First-principles data

hexagonal Zr5Te6 (zirconium telluride) (space group P6_3/mmc) was studied in r²SCAN+rVV10, where its density equals 7.20 g/cc, its E_compound − E_competing phases equals 43 meV per atom, its E_coh equals 5.12 eV atom⁻¹ and its D(EF) equals 0.56 per eV per atom. trigonal KBa6TiRu4O18 (space group P-3m1) (face: (0 0 1)) was studied in r²SCAN+rVV10, with faces that a learned potential relaxed and DFT didn't, where its formation energy of a 5 nm nanoparticle from MLIP-relaxed slabs (no DFT relaxation) equals -2.259 eV atom⁻¹. Within r2SCAN, tetragonal intermetallic Mn2FeAl3 (space group P4/mmm) is found to have an average volume per atom of 13.3 Å³ per atom. monoclinic Cu2NiO4 (copper nickel oxide) (space group C2/c) was studied in r²SCAN+U, where its G-modulus equals 65 GPa and its modulus of elasticity in tension equals 170 GPa. Within r2SCAN, rhombohedral Mn2InN (manganese indium nitride) (space group R-3m) is found to have a net magnetic moment μ of 0.00 μ_B/atom. orthorhombic intermetallic ZrSn2(001) (space group Cmcm) was studied in r2SCAN, where its E_surf equals 0.90 J m⁻². Experiment gives V2O5 (Pmmn) a band gap of 2.17 eV. α-V2O5 (space group Pmmn) was studied in r²SCAN+U, where its calculated band gap equals 2.31 eV. Within r²SCAN+rVV10, trigonal AgBiS2 (silver bismuth sulfide) (space group P3_121) is found to have a G-modulus of 19 GPa and a modulus of elasticity in tension of 48 GPa. triclinic Ag3SF (space group P-1) was studied in HSE06, where its calculated band gap equals 0.70 eV. Within r2SCAN, NaCa3Dy2Ru6AlSi5 (space group P4mm) (remark: 4f moments left out) is found to have a net magnetic moment μ of 0.00 μ_B/atom. orthorhombic Cs2PdS (cesium palladium sulfide) (space group Cmcm) was studied in HSE06 with spin-orbit coupling, where its minimum direct gap minus fundamental gap from HSE06 with spin-orbit coupling equals 0.06 eV and its HSE06 energy gap without minus with spin-orbit interaction equals 0.01 eV. cubic intermetallic Ru2ZnSn (space group Fm-3m) was studied in PBEsol, where its average volume per atom equals 14.7 Å³ per atom. Within r²SCAN+rVV10, Ga2Al2Sb3As (space group P-4m2) is found to have a net magnetic moment μ of 0.00 μ_B/atom. Within r²SCAN+U, tetragonal Ba3MnO4 (barium manganese oxide) (space group P-42_1c) is found to have an average volume per atom of 19.7 Å³ per atom. Within r²SCAN+rVV10, monoclinic CsIn2GaTh3Te3 (space group C2/m) is found to have an average volume per atom of 35.6 Å³ per atom. Within r2SCAN, cubic intermetallic HoNi4Tl(100) (space group F-43m) (remark: on (100), N next to Ho, H to Ho and Ni) is found to have a dissociation barrier of adsorbed NH3 (r2SCAN) of 0.76 eV, a transition-state (TS) energy for NH3 splitting at the r2SCAN level of -0.29 eV and a final-state energy for NH3 dissociation onto adjacent sites (r2SCAN) of -1.03 eV. Within r²SCAN+U, anatase TiO2(101) (on: anion) is found to have an adsorption energy of atomic hydrogen on a surface anion of 0.14 eV. Lu4MgAl6O16 (space group C2/m) was studied in r2SCAN, where its net magnetic moment μ equals 0.00 μ_B/atom. In the lab, Sc2Se3 (Fddd) shows a cohesive energy of 4.91 eV per atom (heats of formation). In the lab, Sc2Se3 (Sc2S3 type, orthorhombic, Fddd) shows a density of 4.55 g/cm³ (298 K). Sc2Se3 (space group R-3m) was studied in r²SCAN+rVV10, where its density equals 4.50 g/cc, its E_compound − E_competing phases equals 68 meV per atom and its E_coh equals 5.21 eV atom⁻¹. Within r²SCAN+rVV10, a (111) slab of monoclinic Rh2SnAs (rhodium tin arsenide) (space group P2_1/c) is found to have an E_surf of 1.65 J m⁻². TlBi15O8F32 (space group P1) was studied in G0W0 with spin-orbit coupling, where its calculated band gap equals 4.76 eV. rhombohedral Ba13CaAcBi7In6O42 (space group R3) was studied in r²SCANh, where its net magnetic moment μ equals 0.00 μ_B/atom. trigonal TiTa6V12WS38 (space group P3) was studied in r2SCAN, where its formation energy from the elements equals -1.13 eV atom⁻¹. monoclinic Al3BN4(010) (space group Cm) was studied in r²SCAN+rVV10, where its E_surf equals 2.12 J m⁻².